Calculated properties

When yttrium incorporated on the zirconium sublattice in monoclinic zirconium(IV) oxide (charge +1, spin 1, about C1 symmetry, nucleus: Zr with 7 O at 2.09 to 2.17 Å, 2.17 Å from the atom with the most spin) is calculated with DD-PBE0 on HSE06 geometries (remark: a lower, rearranged state exists; the sign means little, as η is near 1), the ⁹¹Zr nuclear quadrupole coupling constant (NQCC) is 22.0 MHz.